## Ag6Ga4Al2Se5S7 (P1)
r2SCAN meta-GGA results
mean S–neighbor distance (4 nearest neighbors): 2.420 Å

## Be3ZnTe2S2 (Cmm2)
DFT (PBEsol) results
mean S–neighbor distance (4 nearest neighbors): 2.220 Å

## Hg3Zn3S4Te2 (Cm)
HSE06 hybrid DFT results
mean S–neighbor distance (4 nearest neighbors): 2.517 Å

## Hg6TeS5 (P1)
DFT (PBEsol) results
mean S–neighbor distance (4 nearest neighbors): 2.744 Å

## Th4N2Bi2SO (C222)
r2SCAN meta-GGA results
mean S–neighbor distance (4 nearest neighbors): 2.595 Å

## ordered Y2Te0.5S0.5Se2 (Cm)
HSE06 hybrid DFT results
mean S–neighbor distance (4 nearest neighbors): 2.753 Å
mean Te–neighbor distance (4 nearest neighbors): 3.079 Å